DFT results

We ran r2SCAN+rVV10 on SiH4 on clean Re(0001) (adsorbed without dissociation, 0.95/nm²) (remark: partly dissociated, with a bond stretched by over 18%) and found that its shortest bond from adsorbate Si to surface Re is 2.46 Å, its shortest bond from adsorbate H to surface Re is 1.78 Å and its largest change in Si-H bond length on adsorption is 0.272 Å.